rev-vdW-DF2 run on Ni(cyclo[CCHCHCHCH])(CH2CHCH2) adsorbed on Al/Ni-terminated NiAl(110) precovered with 0.6 Ni(Cp) per nm², 1.64 nm² cell finished: shortest bond between an Ni atom of the adsorbate and an Ni atom of the surface = 2.42 Å, d_min(Ni–Al), adsorbate Ni to surface Al = 2.72 Å, d_min(C–Ni), adsorbate C to surface Ni = 2.02 Å, d_min(C–Al), adsorbate C to surface Al = 2.24 Å, r_max(Ni–C), adsorbate-internal bonds = 2.11 Å, max. C-C bond length (adsorbate) = 1.48 Å